Computed values

crystal, space group, case, theory, remark, result
Al2Cu2AgNi3, Pmmm, -, MACE-MPA-0 (machine-learned potential), -, arithmetic mean of the Voigt and Reuss shear moduli 62.59 GPa; Young's modulus (Voigt–Reuss–Hill average) 164.9 GPa; Poisson's ratio ν_H in the Hill approximation 0.317; aggregate compressional wave velocity V_P 5.516 km s⁻¹; shear sound speed (polycrystalline) 2.853 km s⁻¹; Debye temperature from elastic constants 409.1 K
Nb3Si2, P4/mbm, -, PET-OMat-S (machine-learned potential), -, arithmetic mean of the Voigt and Reuss shear moduli 93.50 GPa; Young's modulus (Voigt–Reuss–Hill average) 240.5 GPa; C11 298.4 GPa; C12 161.7 GPa; C13 120.3 GPa; C33 290.2 GPa
iron monosulfide (FeS), P-6m2, -, PET-OMat-S (machine-learned potential), not the ground state, arithmetic mean of the Voigt and Reuss shear moduli 51.65 GPa; Young's modulus (Voigt–Reuss–Hill average) 134.6 GPa; C11 174.2 GPa; C12 87.24 GPa; C13 64.47 GPa; C33 250.2 GPa
NiPdPtFe, I-4m2, -, SevenNet-l3i5 (machine-learned potential), -, arithmetic mean of the Voigt and Reuss shear moduli 71.93 GPa; Young's modulus (Voigt–Reuss–Hill average) 191.9 GPa; C11 252.6 GPa; C12 159.7 GPa; C13 164.2 GPa; C33 251.4 GPa
Ce2Pd4CuGa3, P-4m2, -, PET-OMat-S (machine-learned potential), -, arithmetic mean of the Voigt and Reuss shear moduli 19.51 GPa; Young's modulus (Voigt–Reuss–Hill average) 54.70 GPa; C11 99.92 GPa; C12 85.32 GPa; C13 87.72 GPa; C33 123.7 GPa
Pd2Ni2Pt4Zn, Imm2, -, PET-OMat-S (machine-learned potential), -, arithmetic mean of the Voigt and Reuss shear moduli 66.81 GPa; Young's modulus (Voigt–Reuss–Hill average) 179.9 GPa; Poisson's ratio ν_H in the Hill approximation 0.347; aggregate compressional wave velocity V_P 4.332 km s⁻¹; shear sound speed (polycrystalline) 2.099 km s⁻¹; Debye temperature from elastic constants 289.3 K
Zr6CBi, R-3, on the lattice of Zr6CSb, SevenNet-0 (machine-learned potential), -, arithmetic mean of the Voigt and Reuss shear moduli 14.15 GPa; Young's modulus (Voigt–Reuss–Hill average) 40.03 GPa; C11 109.7 GPa; C12 71.95 GPa; C13 59.83 GPa; C33 102.6 GPa
Ni4Sc8CdLi3, I4/mmm, -, PET-OMat-S (machine-learned potential), -, arithmetic mean of the Voigt and Reuss shear moduli 31.75 GPa; Young's modulus (Voigt–Reuss–Hill average) 79.97 GPa; C11 116.3 GPa; C12 48.07 GPa; C13 34.17 GPa; C33 62.91 GPa
CuSrS2, P4/mmm, -, SevenNet-0 (machine-learned potential), -, arithmetic mean of the Voigt and Reuss shear moduli 21.01 GPa; Young's modulus (Voigt–Reuss–Hill average) 56.10 GPa; C11 118.2 GPa; C12 65.00 GPa; C13 20.89 GPa; C33 83.16 GPa
CdCa2O3, P-3m1, -, DFT-LDA, -, arithmetic mean of the Voigt and Reuss shear moduli 76.69 GPa; Young's modulus (Voigt–Reuss–Hill average) 195.9 GPa; C11 255.6 GPa; C12 96.29 GPa; C13 96.45 GPa
NaAgTlAlS4, I-4, -, PET-OMat-S (machine-learned potential), -, arithmetic mean of the Voigt and Reuss shear moduli 11.52 GPa; Young's modulus (Voigt–Reuss–Hill average) 31.74 GPa; C11 54.51 GPa; C12 34.26 GPa; C13 39.83 GPa; C33 50.80 GPa
Pt3Ti2, Cmcm, -, MEAM (force field), -, arithmetic mean of the Voigt and Reuss shear moduli 79.06 GPa; Young's modulus (Voigt–Reuss–Hill average) 212.3 GPa; Poisson's ratio ν_H in the Hill approximation 0.342; aggregate compressional wave velocity V_P 4.769 km s⁻¹; shear sound speed (polycrystalline) 2.335 km s⁻¹; Debye temperature from elastic constants 312.5 K
CaGeAs2O8, C2/m, -, SevenNet-l3i5 (machine-learned potential), -, arithmetic mean of the Voigt and Reuss shear moduli 43.44 GPa; Young's modulus (Voigt–Reuss–Hill average) 105.4 GPa; Poisson's ratio ν_H in the Hill approximation 0.213; aggregate compressional wave velocity V_P 5.373 km s⁻¹; shear sound speed (polycrystalline) 3.245 km s⁻¹; Debye temperature from elastic constants 453.1 K
TlCs2As, Amm2, -, SevenNet-0 (machine-learned potential), doubtful: it relaxed to a cell whose proportions differ from the given one's by over 8%, arithmetic mean of the Voigt and Reuss shear moduli 5.74 GPa; Young's modulus (Voigt–Reuss–Hill average) 14.56 GPa; Poisson's ratio ν_H in the Hill approximation 0.268; aggregate compressional wave velocity V_P 1.903 km s⁻¹; shear sound speed (polycrystalline) 1.071 km s⁻¹; Debye temperature from elastic constants 99.56 K
cuprous aluminum tetrabromide (CuAlBr4), I-4, lattice fixed to that of CuGaBr4, r2SCAN meta-GGA, -, arithmetic mean of the Voigt and Reuss shear moduli 7.23 GPa; Young's modulus (Voigt–Reuss–Hill average) 17.49 GPa; C11 15.66 GPa; C12 2.69 GPa; C13 9.77 GPa
Ta4Ni, I4/m, -, MACE-MPA-0 (machine-learned potential), -, arithmetic mean of the Voigt and Reuss shear moduli 40.60 GPa; Young's modulus (Voigt–Reuss–Hill average) 113.4 GPa; C11 234.8 GPa; C12 157.6 GPa; C13 163.4 GPa; C33 215.8 GPa